Simulation summary

Compound	Space group	Method	Width of the hyperbolic energy window [eV]	C*	Lightness in CIE L*a*b* colour space	a* value	CIE b*	Lowest principal plasma energy [eV]
LiMg3Pt2	Pn-3m	r2SCAN+rVV10	0.00	6	84	4	5	4.47
tetragonal ThNi2Si2 (thorium nickel silicide)	I4/mmm, no. 139	r²SCAN	0.00	6	73	6	-3	4.10